SiGeP2O [P21], +1.5% biaxial strain in the (010) plane, other dimensions held; PBEsol; directional harmonic mean hole mass ⟨1/mh*⟩⁻¹: 0.748 m_0; energy relative to the unstrained structure: 2.570 meV per atom; mean in-plane normal stress in the tension-positive convention: 1.542 GPa
Li2CuClBr2 [P3m1]; LDA (remark: doubtful); directional harmonic mean hole mass ⟨1/mh*⟩⁻¹: 1.885 m_0
Al3In2Y3N8 [Cm, no. 8], biaxially strained by -1.6% in the (001) plane; PBEsol (remark: doubtful); directional harmonic mean hole mass ⟨1/mh*⟩⁻¹: 0.674 m_0
SnSi2C3 [Cmc21, no. 36]; LDA; directional harmonic mean hole mass ⟨1/mh*⟩⁻¹: 0.639 m_0
Mo3WTe8 [Pmm2, no. 25], under uniaxial strain of +2% in the [100] direction; rev-vdW-DF2; directional harmonic mean hole mass ⟨1/mh*⟩⁻¹: 1.400 m_0; energy relative to the unstrained structure: 3.410 meV per atom; uniaxial stress σ (positive in tension): 2.155 GPa
B2NP [P3m1]; PBE; directional harmonic mean hole mass ⟨1/mh*⟩⁻¹: 0.325 m_0; Hill shear modulus: 185.3 GPa; isotropic Young's modulus in the Voigt–Reuss–Hill (VRH) scheme: 431.4 GPa; c11: 444.1 GPa; c12: 94.30 GPa
Al2YLaO6 [R32, no. 155], under uniaxial strain of +2.4% in the [11-20] direction; PBEsol (remark: doubtful: the cells may differ in a second way, such as a distortion that only some of them made, so their differences needn't come from the stated change); directional harmonic mean hole mass ⟨1/mh*⟩⁻¹: 1.042 m_0; energy relative to the unstrained structure: 4.586 meV per atom
Zn2CdMg3S6 [P3m1, no. 156], keeping the Mg3CdZn2Se6 lattice; PBE; directional harmonic mean hole mass ⟨1/mh*⟩⁻¹: 0.620 m_0